Simulation summary

- palladium adatom on a free-standing trigonal-prismatic (2H) WSe2 monolayer: DFT-HSE06 most stable charge state for E_F at midgap 0.00 e, sole thermodynamically stable charge 0.00 e
- sodium adatom on a free-standing trigonal-prismatic (2H) WS2 monolayer: DFT-HSE06 most stable charge state for E_F at midgap 1 e, maximum stable defect charge q_max 1 e, q_min (stable charge states) 0.00 e
- substitutional Bi on the B site (Bi_B) in freestanding monolayer h-BN: rev-vdW-DF2 most stable charge state for E_F at midgap 0.00 e
- Ta on Zr's site in free-standing monolayer 1T-ZrS2: r2SCAN+rVV10 most stable charge state for E_F at midgap 1 e
- freestanding 1T-SnSe2 monolayer with one F adatom: r2SCAN+rVV10 (remark: a further charge may be stable) most stable charge state for E_F at midgap 0.00 e
- an adatom of In on free-standing monolayer 1T-HfS2: dielectric-dependent range-separated hybrid r2SCAN most stable charge state for E_F at midgap 1 e, maximum stable defect charge q_max 1 e, q_min (stable charge states) 0.00 e
- vanadium on Mo's site beside an adatom of H in free-standing monolayer 2H-MoS2: rev-vdW-DF2 most stable charge state for E_F at midgap 0.00 e
- substitutional Cl on the Se site in freestanding InSe monolayer: rev-vdW-DF2 most stable charge state for E_F at midgap 1 e
- CH substituting for Se in freestanding monolayer 2H-MoSe2: dielectric-dependent range-separated hybrid r2SCAN most stable charge state for E_F at midgap -1 e, maximum stable defect charge q_max 0.00 e, q_min (stable charge states) -1 e
- Hf substituting for Te in free-standing monolayer 2H-MoTe2: DFT-HSE06 most stable charge state for E_F at midgap 0.00 e, maximum stable defect charge q_max 1 e, q_min (stable charge states) -1 e
- an adatom of O on free-standing monolayer arsenene (buckled honeycomb): r2SCAN+rVV10 most stable charge state for E_F at midgap 0.00 e
- V_W in free-standing monolayer 2H-WTe2: r2SCAN+rVV10 most stable charge state for E_F at midgap 0.00 e